Compound  Symmetry  Case  Functional  Remark  Result
TaW3Si8  C2/m  +2.4% shear, axes [001] and [010]  r2SCAN  -  ⟨dNN⟩ 2.604 Å; smallest first-neighbour distance of tantalum 2.624 Å; d_max from Ta to its first coordination shell 2.662 Å
LaIrAg  Imma  on the lattice of LaIrCu  r2SCAN  -  ⟨dNN⟩ 2.756 Å; average of the 6 shortest interatomic distances from the Ag site 2.640 Å
CeIrAl4Ga2  P4/mmm  +4.5% shear strain between [110] and [001]  r2SCAN  -  ⟨dNN⟩ 2.552 Å; smallest first-neighbour distance of aluminum 2.499 Å; d_max from Al to its first coordination shell 3.048 Å
Ag2CuAlSe4  I-4  +3.6% uniaxial strain along [001], other dimensions held  r2SCAN  -  ⟨dNN⟩ 2.468 Å; smallest first-neighbour distance of silver 2.627 Å; d_max from Ag to its first coordination shell 2.635 Å
titanium(III) oxyfluoride  P41212  lattice parameters set to VOF values  r2SCAN  -  ⟨dNN⟩ 1.893 Å; average of the 6 shortest interatomic distances from the Ti site 2.004 Å
Ta3WAl12  Immm  (001) plane strained biaxially by +3%, remaining dimensions unchanged  r2SCAN  -  ⟨dNN⟩ 2.700 Å; smallest first-neighbour distance of aluminum 2.680 Å; d_max from Al to its first coordination shell 2.929 Å
Rb2LiGaF6  Fm-3m  lattice parameters set to K2LiGaF6 values  PBEsol  -  ⟨dNN⟩ 2.102 Å; average of the 12 shortest interatomic distances from the Rb site 2.809 Å
Sc3Ga2Al2N7  R3m  +2.4% [11-20] uniaxial strain, lateral dimensions fixed  HSE06  -  ⟨dNN⟩ 2.125 Å; smallest first-neighbour distance of gallium 2.109 Å; d_max from Ga to its first coordination shell 2.175 Å
NbRu2Cu  P4/mmm  lattice parameters set to NbRu2Pt values  r2SCAN  -  ⟨dNN⟩ 2.748 Å; average of the 12 shortest interatomic distances from the Cu site 2.756 Å
Sn2ZrO4  P42/mbc  lattice parameters set to Sn2TiO4 values  HSE06  -  ⟨dNN⟩ 2.069 Å; average of the 6 shortest interatomic distances from the Zr site 2.061 Å
GeTi2C2Sn  I-4m2  lattice parameters set to GeSi2C2Sn values  r2SCAN  -  ⟨dNN⟩ 2.081 Å; average of the 2 shortest interatomic distances from the Ti site 1.993 Å
Ga2GeO  I-42d  lattice parameters set to Al2GeO values  r2SCAN  -  ⟨dNN⟩ 2.101 Å; average of the 2 shortest interatomic distances from the Ga site 2.018 Å
Cu2SnGeO6  Pmm2  (001) plane strained biaxially by -1.5%, remaining dimensions unchanged  r2SCAN+D3(BJ)  -  ⟨dNN⟩ 1.874 Å; smallest first-neighbour distance of tin 1.951 Å; d_max from Sn to its first coordination shell 1.980 Å
Hf2NbSe2Te4  P3m1  +4.5% biaxial strain in the (0001) plane, other dimensions held  r2SCAN+D3(BJ)  -  ⟨dNN⟩ 2.815 Å; smallest first-neighbour distance of hafnium 2.713 Å; d_max from Hf to its first coordination shell 2.879 Å
Pb6S2SeTe3  C2/m  (001) plane strained biaxially by +1.5%, remaining dimensions unchanged  r2SCAN  -  ⟨dNN⟩ 3.112 Å; smallest first-neighbour distance of lead 3.058 Å; d_max from Pb to its first coordination shell 3.290 Å
Fe7Pt  Pmmm  on the lattice of Fe7Ni  r2SCAN  -  ⟨dNN⟩ 2.435 Å; average of the 8 shortest interatomic distances from the Pt site 2.513 Å
Cd2GeSiP4  I-4  lattice parameters set to Pb2GeSiP4 values  r2SCAN  -  ⟨dNN⟩ 2.455 Å; average of the 4 shortest interatomic distances from the Cd site 2.870 Å
NbGe7C8  P3m1  lattice parameters set to NbSi7C8 values  r2SCAN  -  ⟨dNN⟩ 1.906 Å; average of the 4 shortest interatomic distances from the Ge site 1.901 Å
Co8P8Te5Se3  P1  (001) plane strained biaxially by -3%, remaining dimensions unchanged  HSE06  -  ⟨dNN⟩ 2.254 Å; smallest first-neighbour distance of selenium 2.318 Å; d_max from Se to its first coordination shell 2.512 Å
Cs2AuAs  Cmcm  lattice parameters set to Cs2AuSb values  r2SCAN  -  ⟨dNN⟩ 3.128 Å; average of the 2 shortest interatomic distances from the As site 2.511 Å
Co2PdPtMn8  C2/m  lattice parameters set to Co2PdPtNi8 values  PBEsol  doubtful  ⟨dNN⟩ 2.494 Å; average of the 12 shortest interatomic distances from the Mn site 2.509 Å
Ta2Se3  P21/m  +1.5% [100] uniaxial strain, lateral dimensions fixed  r2SCAN  -  ⟨dNN⟩ 2.579 Å; smallest first-neighbour distance of selenium 2.521 Å; d_max from Se to its first coordination shell 3.154 Å
Ti2WMoCo8  P3m1  +3.6% shear, axes [0001] and [1-100]  r2SCAN  doubtful  ⟨dNN⟩ 2.432 Å; smallest first-neighbour distance of cobalt 2.312 Å; d_max from Co to its first coordination shell 2.407 Å
NbRu3O8  C2/m  (001) plane strained biaxially by +2%, remaining dimensions unchanged  r2SCAN  -  ⟨dNN⟩ 1.996 Å; smallest first-neighbour distance of niobium 2.012 Å; d_max from Nb to its first coordination shell 2.013 Å
Ti2Fe2Ir2SnAl  P-4m2  -3% [110] uniaxial strain, lateral dimensions fixed  r2SCAN  -  ⟨dNN⟩ 2.589 Å; smallest first-neighbour distance of iron 2.579 Å; d_max from Fe to its first coordination shell 3.265 Å
Li2InScSSe3  P1  on the lattice of Li2InAlSSe3  HSE06  -  ⟨dNN⟩ 2.432 Å; average of the 4 shortest interatomic distances from the Sc site 2.512 Å
Sb2Se2Te  R3m  +1.5% shear, axes [11-20] and [1-100]  HSE06+D3  -  ⟨dNN⟩ 2.879 Å; smallest first-neighbour distance of antimony 2.778 Å; d_max from Sb to its first coordination shell 3.005 Å
Pb7SnS6Se2  P2/m  (100) plane strained biaxially by +3%, remaining dimensions unchanged  HSE06  -  ⟨dNN⟩ 2.996 Å; smallest first-neighbour distance of lead 2.957 Å; d_max from Pb to its first coordination shell 3.127 Å
Ta2Hf5  C2/m  lattice parameters set to Ta2Nb5 values  r2SCAN  -  ⟨dNN⟩ 2.723 Å; average distance from the Hf site to its first coordination shell 2.995 Å
NbMoSe5  P21/m  lattice parameters set to NbCrSe5 values  rev-vdW-DF2  -  ⟨dNN⟩ 2.534 Å; average of the 6 shortest interatomic distances from the Mo site 2.602 Å
TiNiGe  P-6m2  on the lattice of TiIrGe  r2SCAN  -  ⟨dNN⟩ 2.585 Å; average of the 3 shortest interatomic distances from the Ni site 2.456 Å
Ca8Te3SeH8  C2/m  on the lattice of Sr8Te3SeH8  PBEsol  -  ⟨dNN⟩ 2.605 Å; average of the 4 shortest interatomic distances from the Ca site 2.416 Å